Calculated properties

| Formula | Symmetry | System | Method | ²⁷Al quadrupolar coupling constant [MHz] | ∫(ρ↑ − ρ↓) dV over the atom's Voronoi cell [electrons] |
|---|---|---|---|---|---|
| α-aluminium oxide | R-3c | Sb incorporated on the Al sublattice, charge -1, spin 1/2, about C3 symmetry, nucleus: Al with 6 O at 1.90 to 1.94 Å, 3.13 Å from the atom with the most spin | DD-PBE0 on HSE06 geometries | 1.92 | 0.000 |
| aluminium nitride (AlN) | - | C incorporated on the N sublattice, charge 0, spin 1/2, about Cs symmetry, nucleus: Al with 4 N at 1.89 to 1.92 Å, 4.79 Å from the atom with the most spin | PBEsol on HSE06 geometries | 2.97 | 0.006 |